Task: estimate the DFT (r2SCAN) result for CdSO₄ (space group I4̄, tetragonal).
Answer: density ρ 3.95 g/cm^3 and cohesive energy per atom 4.02 eV per atom
Measurements on CdSO4 (Pmn21) find a density of 4.7 g/cm³ (288 K).

Q: What does DFT (r2SCAN) give for Pd₃Y₂Ca (space group P1̄, triclinic)?
A: The density ρ is 6.36 g/cm^3, the cohesive energy per atom is 4.56 eV per atom and the DOS at E_F is 0.451 per eV per atom.